Simulation summary

With DFT (r2SCAN), we obtain for Pb7Se6Te [C2/m] (remark: doubtful) a CBM effective mass of 0.16 m_e. With SOGGA, we obtain for ordered Cd0.25Zn0.75Se0.75Te0.25 [R3m, #160] (on the lattice of MgZn3Se3Te) a CBM effective mass of 0.07 m_e. Calculations on strontium pyrovanadate [Cmcm, #63] (on the lattice of Sr2Ta2O7) with DFT-PBEsol yield a CBM effective mass of 1.64 m_e. Calculations on Zn5SeTe4 [Cm] (+3% uniaxial strain along [001]) with DFT (LDA) yield a CBM effective mass of 0.08 m_e. Calculations on Cd3SbI3 [Pm, #6] with SG4 yield a CBM effective mass of 0.14 m_e. Calculations on BePb5S4Te2 [P3m1, #156] with DFT-PBEsol yield a CBM effective mass of 0.40 m_e. Calculations on CdBiO2F [P2_1/m, #11] with r²SCAN+D3(BJ) yield a CBM effective mass of 0.85 m_e. Calculations on aluminum monoxide [Imm2, #44] with hybrid DFT (HSE06) (remark: doubtful) yield a CBM effective mass of 0.68 m_e. Calculations on PtSi2O4 [P21/c] (-3% uniaxial strain along [100], other dimensions held) with rev-vdW-DF2 yield a CBM effective mass of 0.68 m_e. With hybrid DFT (HSE06), we obtain for BaTeCl [C2/m, #12] a CBM effective mass of 1.18 m_e. With r²SCAN+rVV10, we obtain for Ca2TeCl2 [P-3m1] a CBM effective mass of 0.54 m_e. With DFT-PBEsol, we obtain for KPH [P1] (-3% uniaxial strain along [100]) a CBM effective mass of 0.47 m_e.